First-principles data

transition-state theory on rev-vdW-DF2//r2SCAN+rVV10 predicts that the reaction OH* + BuSH → SBu* + H2O (BuSH = butanethiol) on TiN(111) covered by a complete O layer continuing the N sublattice, with H on one third of the O atoms (surface cell area 0.93 nm², p = 10 Pa) (remark: not checked against measurements) has a log10 of the rate constant of desorption of the gaseous product in s⁻¹ (250 °C) of 12.9.
ωB97M-V/SMD//B3LYP-D4 gives the aqueous cleavage of the Ge-O bond of Ge(OH)2F-OSiH3 (a cluster model of SiGe's oxide) by H2O2 (keeping its O-O bond) (associative attack at 1 molar etchant, with 3 more water molecules included explicitly) (remark: this method missed its lab check) an electronic energy of the reactant complex relative to the separated reactants of -46.6 kJ/mol, an electronic energy of the first transition state relative to the separated reactants (Ge-O forms and H transfer) of -28.5 kJ/mol, an electronic energy of the first intermediate relative to the separated reactants (adduct) of -45.9 kJ/mol, an electronic energy of the second transition state relative to the separated reactants (H transfer) of -23.1 kJ/mol, an electronic energy of the second intermediate relative to the separated reactants (adduct) of -29.9 kJ/mol and an electronic energy of the third transition state relative to the separated reactants (Ge-O breaks) of -11.7 kJ/mol.
r2SCAN+rVV10 gives one H2 molecule on free-standing monolayer h-BN with a single N vacancy (the relaxed defect's two sides differ, and one is called the upper, in its physisorption well on the upper side) (remark: the molecule can also react with the sheet) a height of its centre of mass above the sheet's mid-plane of 2.86 Å, a lateral distance of its centre of mass from the defect's centre of 1.27 Å, an acute angle between the molecule's axis and the sheet's normal of 58 degrees, a Bader charge of the molecule of -0.01 e, a shortest distance from the molecule's H to the sheet's B of 3.05 Å and a shortest distance from the molecule's H to the sheet's N of 3.28 Å.
r2SCAN on r2SCAN+rVV10 geometries predicts that a Br atom (bonded to H, and to Ti of the surface) of intact adsorbed HBr on pristine (001) facet of C54-type TiSi₂ (at a coverage of 0.64/nm²) (remark: the thin slab distorts; the surface is metastable, as it has a lower form; at best metastable, as a reacted form is lower) has a Bader charge of Br (ground state) of -0.18 e, a Bader charge of Br (with the core hole, counting its charge) of 0.16 e and an adsorbate's gain of Bader electrons with the core hole (which overstates the charge transfer) of 0.78.
r2SCAN+rVV10 predicts that the etch step F(g) → F (on its neighbour Si), with the surface's Si-Si parted (the first reaction of F• near the Ge-Si dimer bond of (*Ge)2(*SiF)GeF) on Si₀.₅Ge₀.₅(100)-(2×1), with one F on each dimer atom (lateral cell area of 1.22 nm²) (remark: not checked against measurements; a structure isn't fully relaxed; its electronic state is in doubt; one random arrangement of the alloy) has a reaction energy (from the separated reactants to the product) of -3.73 eV.
r2SCAN+rVV10 predicts that the surface obtained from clean α-Al₂O₃(0001) by exchanging 10.2 O/nm² for 2 F apiece (lateral cell area of 1.37 nm²) (remark: a rebuilt layer, which a real surface needn't reach) has a mean Bader charge (added F bonded to 2 Al) of -0.89 e and a mean F-Al bond length (added F bonded to 2 Al) of 1.808 Å.
r2SCAN+rVV10 gives the reaction BCl* → B* + Cl* (decomposition of an adsorbed fragment; the group's Cl moves to a surface Si atom that is bonded to its site) bridging neighbouring atoms of two dimers in one row (Si and Si) on otherwise clean Si(001)-2×1 (2.36 nm² cell) (remark: this method missed its lab check on barriers; a state with two lone dangling bonds may have a lower, spin-polarized form; the surface rearranged as it relaxed) an activation barrier of 1.39 eV and a reverse barrier of 1.22 eV.
rev-vdW-DF2 predicts that adsorbed CH₃CH₂CH₂CH₃ on Al/Ni-terminated NiAl(110) (remark: this method missed its lab check on binding energies) has a harmonic free energy of adsorption at 10 Pa (200 °C) of 0.76 eV, a harmonic free energy of adsorption at 10 Pa (300 °C) of 0.98 eV and a harmonic free energy of adsorption at 10 Pa (400 °C) of 1.20 eV.
DFT (r2SCAN) predicts that an O vacancy near the interface of Si4O5N2 on Si(001) (0.3 Å into the amorphous Si4O5N2 from interface 1, total charge 0, reaction: Si-Si + H2O → Si-OH + H-Si) (remark: one path at one site in one model; an end point may not be fully relaxed; the path dips below its start; the path dips below its end; not checked against measurements) has a reaction energy (final less initial state) of -0.41 eV.
r2SCAN+rVV10 gives w-AlN:Sc with Sc at 8.33% of cation sites ((0001) film, +1% epitaxial strain, one Al₄₄Sc₄N₄₈ SQS supercell, single-domain state) (remark: not checked against measurements) a piezoelectric constant e33 of 1.99 C/m², a piezoelectric constant e31 of -0.60 C/m², a piezoelectric constant e15 of -0.23 C/m² and a piezoelectric constant e31,f of a clamped film of -1.36 C/m².
hybrid DFT (HSE06) predicts that the oxygen monovacancy in the near-interface region of HfO₂/SiO₂ on (001) Si₀.₇₅Ge₀.₂₅ under Si-matched in-plane strain (2.2 Å into the amorphous SiO2 from interface 1, the upper (001) face of Si0.75Ge0.25 against SiO2, at a site bonded to 2 Si) (remark: one site in one model; one charge is only metastable; not converged with the cell's size; this method missed its lab check) has a transition level above valence band of Si0.75Ge0.25 (+2/+1) of -1.20 eV, a transition level below conduction band of Si0.75Ge0.25 (+2/+1) of 2.11 eV, a transition level above valence band of amorphous SiO2 (+2/+1) of 2.86 eV, a transition level below conduction band of amorphous SiO2 (+2/+1) of 4.61 eV, a transition level above valence band of amorphous HfO2 (+2/+1) of 2.26 eV and a transition level below conduction band of amorphous HfO2 (+2/+1) of 3.30 eV.
DFT (r2SCAN) gives the CsCl-type RhAl(110) / 4 atomic planes of hcp Ru(0001) / CsCl-type RhAl(110) junction (stacking listed from the bottom, 5:10:5 coincidence supercell, up to 3.3% strain, close-packed rows aligned) (remark: an idealized interface) an interlayer spacing (between the lower RhAl and the Ru) of 2.28 Å, a shortest Al-Ru distance (between the lower RhAl and the Ru) of 2.59 Å and a shortest Rh-Ru distance (between the lower RhAl and the Ru) of 2.69 Å.
optB88-vdW//rev-vdW-DF2 gives the reaction Al(N(CH3)2)3* + Co(tmeda)Cl2* → Al(N(CH3)2)3Cl* + Co(tmeda)Cl* on Al/Co-terminated CoAl(110) (tmeda: tetramethylethylenediamine) (remark: the same calculation in rev-vdW-DF2 missed its lab check; close to its periodic image, so may depend on the cell's size; the barrier may be far too high, as the path may not begin at the reactant's lowest pose; no saddle, as the path falls straight to the products) an energy of the proposed path's top above the separately adsorbed reactants of 0.87 eV.
r2SCAN on HSE06 geometries gives Oᵢ–N_{C} in 4H-silicon carbide (4H polytype, charge 0, spin 1/2, on the quasi-cubic site of C, about Cs symmetry, nucleus: C with 4 Si at 1.85 to 1.88 Å, 1.85 Å from the atom with the most spin, mean of 2 alike) (remark: this charge is never the stable one) a net spin on the atom (in its Voronoi cell) of 0.039 electrons.
DFT (r2SCAN) predicts that copper segregated at the Mo(001)∥TiN(001) coincidence interface (one impurity atom per 0.79 nm², near-coincidence match of 8:9 surface cells, in-plane rotation 45°, misfit accommodated by straining TiN -0.7% and -0.7%) (remark: this method missed its lab check; an idealized interface, with no sites tried inside the TiN) has a Rice-Wang change in the work of separation per solute atom (negative if embrittling) (solute on the TiN fracture surface) of 3.41 eV and a change in the work of separation per area (solute on the TiN fracture surface) of 0.69 J/m².
ωB97M(2)//PBE0-D3(BJ) predicts that the gas-phase reaction Hf(CH3)2Cp2 → Hf(cyclo[CCHCHCHCH])(CH3)Cp + CH4 (remark: the same calculation in ωB97M-V missed its lab check on main-group barriers) has an activation enthalpy at 298 K (one step) of 238.5 kJ/mol.